CdZn5S3Te3 in P3m1 was studied in PET-OMAD-S (machine-learned potential) (remark: without LO-TO splitting), where its maximum zone-center phonon frequency (no LO-TO splitting) equals 317 1/cm.